Computed values

Formula & System & Functional & Remark & O effective coordination number & Mean bond length at O sites [Å] \\
\hline
charge-compensated Ca-doped tetragonal Hf0.5Zr0.5O2 (P42/nmc) with Ca on 6.25% of cation sites and vacancies on 3.12% of O sites & in-plane cell vectors of the polar phase's (001) plane scaled by +2% biaxial strain, own orientation of lowest energy, one special quasi-random Hf15Zr15Ca2O62 cell & r2SCAN+rVV10 & the tetragonal cell is distorted, and is tetragonal only on average & 3.2 & 2.147 \\
Hf0.5Zr0.5O2:Ca (3.12 cat%) in the monoclinic P21/c phase with compensating V_O on 1.56% of sites & in-plane cell vectors of the polar phase's (001) plane scaled by -3% biaxial strain, own orientation of lowest energy, one special quasi-random Zr16Hf15CaO63 cell & r2SCAN+rVV10 & - & 3.3 & 2.106 \\
Gd:Hf0.5Zr0.5O2 in the antipolar Pbca phase, 6.25 cation% Gd, with compensating V_O on 1.56% of O sites & in-plane cell vectors of the polar phase's (001) plane scaled by +3% biaxial strain, own orientation of lowest energy, one special quasi-random Hf15Zr15Gd2O63 cell & r2SCAN+rVV10 & - & 3.4 & 2.161 \\
charge-compensated La-doped tetragonal Hf0.75Zr0.25O2 (P42/nmc) with La on 12.5% of cation sites and vacancies on 3.12% of O sites & fully relaxed, single Hf21Zr7La4O62 SQS & r2SCAN+rVV10 & the tetragonal cell is distorted, and is tetragonal only on average; nearer to cubic than to tetragonal & 3.3 & 2.159 \\